r2SCAN with HSE06 band edges gives a TiSi/4H-SiC(0001) Schottky junction (remark: this method failed its lab check) a Schottky barrier Φ_n of 1.18 eV and a Schottky barrier Φ_p of 1.96 eV.

r2SCAN with HSE06 band edges gives an ErSb/SiGe(100) Schottky junction (remark: this method failed its lab check; 4f levels left out) a Schottky barrier Φ_n of 0.28 eV and a Schottky barrier Φ_p of 0.75 eV.

r2SCAN+rVV10 predicts that Pd20Te7(10-11) on CaNb2O4(010) has a minimum distance across the interface d_min of 2.80 angstrom and a dipole potential step across the interface of 2.25 eV.

r2SCAN meta-GGA gives a WP2/AlGaN2(10-10) Schottky junction a γ_int of 1.69 J m⁻².